r²SCAN run on Ti₂S₃ (112̄3) surface (R3̄), terminated by Ti over 3 S and, on the other side, terminated by 3 S over 3 Ti finished: average surface formation energy = 0.60 J m⁻², average of the principal surface stresses (mean of both faces, tension positive) = 0.3 N/m
r2SCAN+rVV10 with HSE06 band edges run on TlCuThSe3 (Cmcm), Mg on Cu's site, in the growth that favours it most (remark: further charges may be stable) finished: E_f(q = +1, EF = E_VBM) = -0.19 eV, E_f(q = 0, EF = E_VBM) = 1.83 eV
r2SCAN+rVV10 with HSE06 band edges run on Ba₂YAlSe₅ (P1̄), Mg-for-Y substitution, growth conditions most conducive to defect formation finished: E_f(q = +1, EF = E_VBM) = 0.47 eV, E_f(q = 0, EF = E_VBM) = 0.91 eV, E_f(q = -1, EF = E_VBM) = 1.43 eV
HSE run on laurionite (Pb(OH)Cl), (101) slab, terminated by Cl over H, from the bulk band edges finished: conduction band minimum below the vacuum level = 2.27 eV
r²SCAN run on Li₂Tl (Cmcm), neutral missing Li atom, 4c position, (x, y, z) = (0, 0.08, 0.25), lithium-rich environment finished: defect formation enthalpy ΔHf = 0.82 eV
r2SCAN+U run on Fe(SeO₃)F (100) surface (P2₁/c), terminated by O over FeO, from the bulk band edges finished: valence band maximum below the vacuum level = 7.76 eV
r2SCAN+rVV10 run on Ni₃PdSe₈ (C2/m) finished: energy per unit area required to peel a layer from the bulk = 23.3 meV Å⁻², exfoliation energy = 85 meV per atom, interlayer binding energy for an energetically more favourable stacking = 29.4 meV Å⁻², ionization potential of the 2D sheet = 5.30 eV
r²SCAN run on Mg2CoH5 (P4/nmm), (201) surface, ending in 2 H (out of CoH4) over half a plane of Mg, CoH2 (out of CoH4) and Mg2H2, from the bulk band edges finished: valence band maximum below the vacuum level = 3.56 eV
HSE run on zincblende InP (F4̄3m), Be-for-In substitution next to a C-for-P substitution finished: binding energy Eb ((Be_In-C_P)′ formed from Be_In′ + C_P′ + h⁺, energy released on pairing) = -0.20 eV, binding energy Eb ((Be_In-C_P)′′ formed from Be_In′ + C_P′, energy released on pairing) = -0.63 eV
r²SCAN run on Y₂O₃, diffusion of interstitial Cl, bixbyite, q=+1 (remark: this method missed its lab check) finished: Em (3D) = 1.58 eV
r2SCAN with HSE06 band edges run on chalcopyrite BeSnP₂, Sn-on-P antisite defect finished: (+/0) CTL above the VBM = 0.35 eV, (+/0) CTL below the CBM = 1.29 eV, (0/-) CTL above the VBM = 0.91 eV, (0/-) CTL below the CBM = 0.73 eV
r2SCAN+rVV10 with HSE06 band edges run on CuP₁₀ (P1̄), Si-for-P substitution, Wyckoff 2i, x = 0.5, y = 0.63, z = 0.25, growth conditions giving the defect its lowest formation energy finished: formation energy (EF = Eg/2) = 1.13 eV
r2SCAN+rVV10 with HSE06 band edges run on Cu2CdSnTe3S (Cm), Sb on Sn's site, in the growth that favours it most finished: formation energy (EF = Eg/2) = 0.76 eV
HSE run on monoclinic ZrO2 (P21/c), Sr on Zr's site finished: metastable (-/2-) CTL above the VBM = 1.05 eV, metastable (-/2-) CTL below the CBM = 4.16 eV
HSE run on orthorhombic CaTiO3 (Pnma), Ti vacancy (remark: further charges may be stable; By its imaginary polar vibration the perfect crystal would distort at 0 K, and these numbers are for the undistorted form) finished: (2+/0) CTL above the VBM = 1.35 eV, (2+/0) CTL below the CBM = 2.57 eV, (0/4-) CTL above the VBM = 1.62 eV, (0/4-) CTL below the CBM = 2.31 eV
HSE run on wurtzite ZnO, Mg-for-Zn substitution next to a Si-for-Zn substitution (remark: shallow levels aren't counted) finished: sole stable charge state q = 2 e
r2SCAN with HSE06 band edges run on BeTe (F-43m), F on Te's site, in the growth that favours it most finished: formation energy (EF = Eg/2) = 2.92 eV
r²SCAN run on YCuZnAs2 (P3m1), (11-20) surface, ending in YCuZnAs2 over YCuZnAs2, from the bulk band edges finished: valence band maximum below the vacuum level = 3.81 eV
r²SCAN run on LaRu₂Si₂ (103) surface (I4/mmm), terminated by Ru over Si finished: surface energy σ = 1.66 J m⁻²
r²SCAN run on Na₃GaB₄O₉ (001) surface (P2₁/m), terminated by GaO over 2 O, from the bulk band edges finished: conduction band minimum below the vacuum level = 1.67 eV
r2SCAN+rVV10 with HSE06 band edges run on ZnAlSbTe (R3m), N on Te's site finished: (0/-) CTL above the VBM = 0.05 eV, (0/-) CTL below the CBM = 2.00 eV
r2SCAN with HSE06 band edges run on tetragonal YNbO₄ (I4₁/a), Co-for-Nb substitution (remark: further charges may be stable) finished: (3+/2+) CTL above the VBM = 0.73 eV, (3+/2+) CTL below the CBM = 4.72 eV, (2+/0) CTL above the VBM = 0.97 eV, (2+/0) CTL below the CBM = 4.49 eV, (0/-) CTL above the VBM = 1.49 eV, (0/-) CTL below the CBM = 3.97 eV
r2SCAN with HSE06 band edges run on CuGa₂AsS₂ (I4̄m2), N-for-S substitution (remark: further charges may be stable) finished: zero-phonon line (ZPL) for electron capture at q = 0 = 0.60 eV, Franck–Condon shift for electron capture at charge 0 = 0.14 eV, vertical emission energy for radiative electron capture by the 0 state = 0.46 eV, emission linewidth at 300 K for electron capture by the 0 charge state = 0.20 eV
r2SCAN+U run on MnSn₂NbO₈ (010) surface (Cmmm), terminated by 2 O over MnSn₂NbO₄, from the bulk band edges finished: conduction band minimum below the vacuum level = 6.33 eV
r²SCAN run on CdZnSeS (P3m1), (10-12) surface, ending in half a plane of S over Cd and, on the other side, ending in half a plane of S over Zn finished: average surface formation energy = 0.71 J m⁻², occupied surface-state level above the bulk VBM = 0.83 eV, average of the principal surface stresses (mean of both faces, tension positive) = 0.2 N/m
r2SCAN with HSE06 band edges run on Sr2GeO4 (P21/c), interstitial H finished: (+/-) CTL above the VBM = 3.97 eV, (+/-) CTL below the CBM = 1.55 eV
HSE run on wurtzite AlN (P6₃mc), Be-for-Al substitution next to a Zr-for-Al substitution finished: binding energy Eb (EF at the VBM, energy released on pairing) = 0.20 eV, binding energy Eb (EF at midgap, energy released on pairing) = 0.76 eV, binding energy Eb (EF at the CBM, energy released on pairing) = -0.02 eV, binding energy Eb (neutral defects, energy released on pairing) = 4.34 eV
r²SCAN run on PrSn₂ (110) surface (Cmmm), terminated by Sn over Pr and, on the other side, terminated by Sn over Sn and Pr finished: average surface formation energy = 0.84 J m⁻², average of the principal surface stresses (mean of both faces, tension positive) = 1.3 N/m
r2SCAN+rVV10 with HSE06 band edges run on Bi₂TeS₂ (R3m), F-for-Te substitution finished: (+/0) CTL above the VBM = 1.15 eV, (+/0) CTL below the CBM = 0.00 eV
r2SCAN with HSE06 band edges run on cubic ScN, Sc self-interstitial (remark: further charges may be stable) finished: (3+/2+) CTL above the VBM = 0.91 eV, (3+/2+) CTL below the CBM = 0.01 eV, (2+/+) CTL above the VBM = 0.91 eV, (2+/+) CTL below the CBM = 0.01 eV, (+/0) CTL above the VBM = 0.92 eV, (+/0) CTL below the CBM = 0.00 eV
HSE run on InSb₂S₄F (201̄) surface (C2/m), terminated by 2 S over Sb, from the bulk band edges finished: valence band maximum below the vacuum level = 6.06 eV
r2SCAN+rVV10 run on VSbO₂F₆ (P1̄) finished: E_vac − E_CBM (monolayer) = 6.55 eV, layer thickness between outermost atomic planes = 4.37 angstrom, basal spacing of the crystal = 5.07 angstrom, nearest atom-pair distance across the interlayer gap = 2.74 angstrom